* hydroxylated hexagonal La2O3(0001) at a coverage of 10.0 OH per nm², reaction O-H* + O-ZrCl3* → (O)2ZrCl2* + HCl (later ligand exchange; following O-H* + ZrCl4 → O-ZrCl3* + HCl; the grafted Zr is bonded to one O and two OH of the surface), slab model with a 1.20 nm² lateral cell: r2SCAN+rVV10 (remark: may be largely strain; other bonds change too) Zr-O bond length of the newly formed bond in the product 1.98 Å